| Formula | Case | Functional | Remark | Result |
|---|---|---|---|---|
| (110) In0.5Ga0.5As capped with Al2O3 | As atom (bonded to 2 Ga at 2.49 Å and 2 In at 2.62 Å; 9.1 Å into the In0.5Ga0.5As from the interface) in a stack | HSE06 ΔSCF | atoms' shifts narrowly missed their lab check; one small model of the interface; the alloy is an ordered stand-in | core-level As 3d binding-energy shift (relative to the mean line inside the In0.5Ga0.5As) 0.01 eV |
| GaAs (gallium arsenide) | B_{As} center, charge 0, atom: As with 4 Ga at 2.40 to 2.49 Å, 4.4 Å from the defect | r2SCAN ΔSCF | such values missed their lab check; one k-point can split like atoms by about 0.3 eV | core-level As 3d binding-energy shift (relative to the perfect crystal) 0.20 eV; initial-state part of the As 3d shift (relative to the perfect crystal) 0.23 eV; final-state (screening) part of the As 3d shift (relative to the perfect crystal) -0.03 eV |
| AlAs (aluminum arsenide) | O_{As} center, charge +1, atom: As with 4 Al at 2.39 to 2.49 Å, 4.6 Å from the defect | HSE06 ΔSCF on r2SCAN geometries | such values missed their lab check | core-level As 3d binding-energy shift (relative to the perfect crystal) 0.50 eV |
| β-silicon nitride | As_{N} center, charge +2, on the N site with 3 Si at 1.73 Å, atom: As with 1 N at 2.05 Å and 3 Si at 2.24 Å, part of the defect | r2SCAN ΔSCF | such values missed their lab check | core-level As 3d binding-energy shift (relative to As on Si's site at charge +1) -2.15 eV; initial-state part of the As 3d shift (relative to As on Si's site at charge +1) -2.17 eV; final-state (screening) part of the As 3d shift (relative to As on Si's site at charge +1) 0.02 eV |